Calculated properties

| Crystal | Symmetry | Case | Functional | Remark | Result |
|---|---|---|---|---|---|
| WRuCoAl | Pmmm | - | PBEsol | - | DOS within ~0.2 eV of EF 0.538 states/eV per atom; mean Fermi velocity ⟨vF⟩ 3.913 10⁵ m/s; spin polarisation in the vicinity of the Fermi level 31.81 %; GH 97.00 GPa; isotropic Young's modulus in the Voigt–Reuss–Hill (VRH) scheme 258.0 GPa; max. atomic spin moment ms 1.221 Bohr magnetons |
| Mo2TiSiC4 | P3m1 | - | OFR2 | - | DOS within ~0.2 eV of EF 0.528 states/eV per atom |
| Cu3Au-type Ni3Sn | - | +2.4% strain applied along the [001] axis | PBEsol | doubtful: the average over energy may be far from the value at the Fermi level itself, and can even change the other way | DOS within ~0.2 eV of EF 0.692 states/eV per atom |
| ScNb3C2P2 | No. 156 | -0.5% strain applied along the [1-100] axis | HISS | - | DOS within ~0.2 eV of EF 0.179 states/eV per atom; strain energy per atom 0.298 meV/atom; longitudinal stress in uniaxial tension (+) or compression (−) -1.456 GPa |
| intermetallic Mn2Fe3Al4 | No. 164 | pressure: 8 GPa | HSE06 | doubtful | DOS within ~0.2 eV of EF 0.192 states/eV per atom; spin polarisation in the vicinity of the Fermi level 21.83 %; max. atomic spin moment ms 3.400 Bohr magnetons |
| In5N3P2 | No. 160 | - | PBEsol | - | DOS within ~0.2 eV of EF 0.074 states/eV per atom |
| Pd2Ge (palladium germanide) | No. 129 | under biaxial strain of -2.4% in the (001) plane | PBEsol | - | DOS within ~0.2 eV of EF 0.175 states/eV per atom; strain energy per atom 15.40 meV/atom; average in-plane stress (σxx + σyy)/2 (tensile > 0) -7.108 GPa |
| SrGe2P2 | No. 166 | ε = +1.5% along [0001], all other strain components zero | rev-vdW-DF2 | - | DOS within ~0.2 eV of EF 0.050 states/eV per atom; strain energy per atom 0.964 meV/atom; longitudinal stress in uniaxial tension (+) or compression (−) 1.030 GPa |
| TiIrNi2Ge2 (titanium iridium nickel germanide) | No. 99 | - | PBEsol | - | DOS within ~0.2 eV of EF 1.064 states/eV per atom; GH 32.45 GPa; isotropic Young's modulus in the Voigt–Reuss–Hill (VRH) scheme 92.32 GPa; C11 238.5 GPa; C12 163.7 GPa; C13 174.4 GPa |
| intermetallic WIr3 | No. 221 | - | PBEsol | - | DOS within ~0.2 eV of EF 0.691 states/eV per atom; mean Fermi velocity ⟨vF⟩ 4.674 10⁵ m/s |
| intermetallic TiOsFeAl | No. 216 | under biaxial strain of +2.4% in the (001) plane | HSE06 | - | DOS within ~0.2 eV of EF 0.314 states/eV per atom; spin polarisation in the vicinity of the Fermi level 25.74 %; max. atomic spin moment ms 3.133 Bohr magnetons |
| Ir3Co | I4/mmm | +1% uniaxial strain along [001] | r2SCAN | - | DOS within ~0.2 eV of EF 0.762 states/eV per atom; mean Fermi velocity ⟨vF⟩ 4.787 10⁵ m/s; spin polarisation in the vicinity of the Fermi level -16.33 %; max. atomic spin moment ms 2.067 Bohr magnetons |
| intermetallic NbIrGa5 | No. 123 | pressure: 10 GPa | MGGAC | - | DOS within ~0.2 eV of EF 0.422 states/eV per atom |
| intermetallic Ti2Ru7 | No. 69 | - | r²SCAN+rVV10 | - | DOS within ~0.2 eV of EF 1.204 states/eV per atom |
| NbCo6Mo | P4/mmm | - | PBEsol | - | DOS within ~0.2 eV of EF 1.046 states/eV per atom; spin polarisation in the vicinity of the Fermi level -14.17 %; max. atomic spin moment ms 0.949 Bohr magnetons |
| intermetallic Ni2AuZn | No. 139 | under biaxial strain of -2.25% in the (001) plane | TPSS | doubtful: the average over energy may be far from the value at the Fermi level itself, and can even change the other way | DOS within ~0.2 eV of EF 0.875 states/eV per atom |
| intermetallic V6RuCo | No. 200 | -0.5% strain applied along the [001] axis | PBEsol | - | DOS within ~0.2 eV of EF 0.878 states/eV per atom; strain energy per atom 0.378 meV/atom; longitudinal stress in uniaxial tension (+) or compression (−) -1.769 GPa |
| intermetallic Co2Ni3 | No. 12 | - | r2SCAN | - | DOS within ~0.2 eV of EF 0.964 states/eV per atom; spin polarisation in the vicinity of the Fermi level -72.50 %; max. atomic spin moment ms 1.925 Bohr magnetons |
| intermetallic LuNi5 | No. 191 | - | BEEF-vdW | - | DOS within ~0.2 eV of EF 0.995 states/eV per atom; spin polarisation in the vicinity of the Fermi level -39.16 %; max. atomic spin moment ms 0.392 Bohr magnetons |
| intermetallic NbMoW5 | No. 8 | - | LDA | - | DOS within ~0.2 eV of EF 0.426 states/eV per atom |
| intermetallic Zr2Co2Li | No. 71 | -3% strain applied along the [010] axis | r2SCAN | doubtful: the average over energy may be far from the value at the Fermi level itself, and can even change the other way | DOS within ~0.2 eV of EF 0.803 states/eV per atom |
| InPbSb | R3m | - | LAK | - | DOS within ~0.2 eV of EF 0.351 states/eV per atom |
| Sn3Te4 | R-3m | - | optB88-vdW | - | DOS within ~0.2 eV of EF 0.236 states/eV per atom |
| Al5N3As2 | No. 139 | - | MS-B86bl | - | DOS within ~0.2 eV of EF 0.132 states/eV per atom |
| Cr2MoVN4 | P-6m2 | -1.5% biaxial strain in the (0001) plane | PBEsol | - | DOS within ~0.2 eV of EF 0.485 states/eV per atom; strain energy per atom 9.283 meV/atom; average in-plane stress (σxx + σyy)/2 (tensile > 0) -11.69 GPa |
| intermetallic Mo3Pt3Co2 | No. 25 | - | PBEsol | - | DOS within ~0.2 eV of EF 0.986 states/eV per atom; spin polarisation in the vicinity of the Fermi level -20.19 %; max. atomic spin moment ms 1.399 Bohr magnetons |
| CrTlF6 | R-3 | - | PBEsol+SOC | - | DOS within ~0.2 eV of EF 0.833 states/eV per atom; max. atomic spin moment ms 1.050 Bohr magnetons; largest magnitude of the atomic orbital moment μL 0.078 Bohr magnetons |
| W4CuAgGa2 | Pm | - | HSEsol | - | DOS within ~0.2 eV of EF 0.371 states/eV per atom |
| Mn2PdAuSb2 (manganese palladium gold antimonide) | No. 115 | - | LDA | - | DOS within ~0.2 eV of EF 0.358 states/eV per atom; spin polarisation in the vicinity of the Fermi level -3.14 %; max. atomic spin moment ms 3.904 Bohr magnetons |
| intermetallic Co5Ga3 | No. 65 | - | PBEsol | - | DOS within ~0.2 eV of EF 1.104 states/eV per atom; spin polarisation in the vicinity of the Fermi level -44.20 %; max. atomic spin moment ms 1.578 Bohr magnetons; MAE per atom (> 0 for easy axis) 0.011 meV/atom; magneto-crystalline anisotropy energy (MAE) per volume (positive values favour an easy axis) 0.158 MJ/m³; atomic orbital magnetic moment (most magnetic element) 0.041 Bohr magnetons |
| intermetallic Ti6ZnSn | No. 123 | under biaxial strain of -0.75% in the (001) plane | r2SCAN | - | DOS within ~0.2 eV of EF 1.003 states/eV per atom; strain energy per atom 1.110 meV/atom; average in-plane stress (σxx + σyy)/2 (tensile > 0) -1.243 GPa |
| Mg3Cu3Bi4 | P-43m | - | PBEsol | doubtful | DOS within ~0.2 eV of EF 0.365 states/eV per atom |